hybrid DFT (HSE06) run on In8P5As3 (Pm) finished: calculated band gap = 0.83 eV
DFT-PBE run on Cd3Zn2S5 (R3m), -2% uniaxial strain along [11-20] finished: calculated band gap = 1.11 eV
DFT-PBE run on monoclinic HgAlInTe2Se2 (C2) finished: calculated band gap = 0.82 eV
HSE06@PBE run on tetragonal CaSrZr2O6 (P4/mmm) finished: calculated band gap = 5.25 eV
rev-vdW-DF2 run on α-chromium(III) oxide, pressure: 5 GPa finished: calculated band gap = 1.43 eV [experiment: Cr2O3 (eskolaite, R-3c) at ambient pressure: band gap = 3.5 eV]
DFT-PBE run on orthorhombic Fe2Pt3Ni3 (Pmm2), biaxial ε∥ = +2.4%, (001) plane finished: calculated band gap = 0.00 eV
GW (G0W0 from PBE) run on wurtzite lithium bromide finished: calculated band gap = 7.49 eV [experiment: LiBr (NaCl structure, Fm-3m): band gap = 7.6 eV]
LAK run on rhombohedral Y2Pt2SiTe (R3m) (remark: doubtful: so small a gap may close between the k-points) finished: calculated band gap = 0.08 eV